Calculated properties

GGA-PBEsol run on rutile TiO2 (P42/mnm), (001) surface, 7.4 Å film finished: γ_surf = 1.8 J/m²; vs experiment: TiO2 (rutile, P42/mnm): mean surface energy 2.2 J/m² (calorimetry)
GGA-PBE run on frohbergite (FeTe2), (010) facet, 18.5 Å film (remark: doubtful: it includes the strain energy of another functional's geometry) finished: γ_surf = 0.9 J/m²
LDA run on rhombohedral YAlN2 (R-3m), (11-20) facet, 6.4 Å film (remark: doubtful: it includes the strain energy of another functional's geometry) finished: γ_surf = 1.9 J/m²
r²SCAN run on trigonal SnSi2CGe2 (P3m1), (11-20) facet, 3.8 Å film finished: γ_surf = 1.0 J/m²
PET-MAD-S 1.6 (machine-learned potential) run on rhombohedral AlBN2 (R3m), (11-20) facet, 14.2 Å film (remark: doubtful: the cells may differ in a second way, such as a distortion that only some of them made, so their differences needn't come from the stated change) finished: γ_surf = 0.7 J/m²
GGA-PBE run on Cu, (001) facet, 7.1 Å film (remark: doubtful: it includes the strain energy of another functional's geometry) finished: γ_surf = 1.5 J/m²; vs experiment: Cu (Fm-3m): mean surface energy 1.7 J/m² (solid-vapor)
GGA-PBEsol run on tetragonal MoGeSi (I4mm), (110) facet, 9.2 Å film finished: γ_surf = 2.2 J/m²
r²SCAN+D3(BJ) run on tetragonal In2GaP3 (I-4m2), (100) facet, 4.0 Å film (remark: doubtful: it includes the strain energy of another functional's geometry) finished: γ_surf = 0.7 J/m²